Computed values

formula; case; theory; remark; Ge 2p core-level shift relative to the mean binding energy inside defect-free Si0.75Ge0.25 [eV]
SiO2/strained-Si0.75Ge0.25(001) (in-plane lattice constant of Si); "Ge atom (bonded to 4 Si at 2.39 to 2.54 Å; 2.3 Å from the defect's centre; 0.5 Å into the Si0.75Ge0.25 from the interface) at a Ge vacancy (charge -1; spin moment 1 μB; 2.1 Å into the Si0.75Ge0.25 from the interface) in a stack"; r2SCAN ΔSCF on HSE06 geometries; "atoms' shifts narrowly missed their lab check; one small model of the interface; the alloy is an ordered stand-in; the mean of any spin-split line"; -0.48